Simulation summary

- V₂CaK₂O₇ (P-1): HSE06 hybrid DFT electronic part of the relative permittivity (ε_el) 2.90, refractive index n 1.70, optical anisotropy Δn 0.018, normal-incidence reflectivity from ε_∞ 0.068, high-frequency polarizability α_∞ 17.8 Å³ per formula unit
- MgCaSrAsP (Cmc2₁): HSE06 hybrid DFT electronic part of the relative permittivity (ε_el) 7.17, refractive index n 2.68, optical anisotropy Δn 0.037, normal-incidence reflectivity from ε_∞ 0.208, high-frequency polarizability α_∞ 20.6 Å³ per formula unit
- LaP₇ (P2₁/c): r2SCAN meta-GGA electronic part of the relative permittivity (ε_el) 12.5, ionic permittivity 2.97, refractive index n 3.53, optical anisotropy Δn 0.194, normal-incidence reflectivity from ε_∞ 0.312, high-frequency polarizability α_∞ 31.3 Å³ per formula unit
- WY₆O₁₂ (R-3): r2SCAN meta-GGA electronic part of the relative permittivity (ε_el) 4.21, ionic permittivity 18.3, refractive index n 2.05, optical anisotropy Δn 0.052, normal-incidence reflectivity from ε_∞ 0.119, high-frequency polarizability α_∞ 31.7 Å³ per formula unit
- GaInBa₂O₅ (Imma): HSE06 hybrid DFT electronic part of the relative permittivity (ε_el) 3.75, refractive index n 1.94, optical anisotropy Δn 0.020, normal-incidence reflectivity from ε_∞ 0.102, high-frequency polarizability α_∞ 16.2 Å³ per formula unit
- AgInF4 (Cmmm): HSE06 hybrid DFT electronic part of the relative permittivity (ε_el) 2.33, refractive index n 1.53, optical anisotropy Δn 0.073, normal-incidence reflectivity from ε_∞ 0.043, high-frequency polarizability α_∞ 7.08 Å³ per formula unit
- GaCu₂BiSe₄ (I-42m): HSE06 hybrid DFT electronic part of the relative permittivity (ε_el) 9.19, refractive index n 3.03, optical anisotropy Δn 0.217, normal-incidence reflectivity from ε_∞ 0.254, high-frequency polarizability α_∞ 33.9 Å³ per formula unit
- BaBPO5 (P3121): HSE06 hybrid DFT electronic part of the relative permittivity (ε_el) 2.69, refractive index n 1.64, optical anisotropy Δn 0.031, normal-incidence reflectivity from ε_∞ 0.059, high-frequency polarizability α_∞ 8.86 Å³ per formula unit
- α-GaAgO₂: r2SCAN meta-GGA electronic part of the relative permittivity (ε_el) 5.57, ionic permittivity 5.07, refractive index n 2.36, optical anisotropy Δn 0.098, normal-incidence reflectivity from ε_∞ 0.164, high-frequency polarizability α_∞ 6.90 Å³ per formula unit
- V₂MgO₂F₆ (P1): HSE06 hybrid DFT electronic part of the relative permittivity (ε_el) 2.65, refractive index n 1.63, optical anisotropy Δn 0.282, normal-incidence reflectivity from ε_∞ 0.057, high-frequency polarizability α_∞ 12.7 Å³ per formula unit
- Fe₅CuO₈ (F-43m): HSE06 hybrid DFT electronic part of the relative permittivity (ε_el) 7.02, refractive index n 2.65, optical anisotropy Δn 0.000, normal-incidence reflectivity from ε_∞ 0.204, high-frequency polarizability α_∞ 23.9 Å³ per formula unit
- Li4MoO5 (P-1): r2SCAN meta-GGA electronic part of the relative permittivity (ε_el) 3.98, ionic permittivity 16.5, refractive index n 1.99, optical anisotropy Δn 0.131, normal-incidence reflectivity from ε_∞ 0.110, high-frequency polarizability α_∞ 10.5 Å³ per formula unit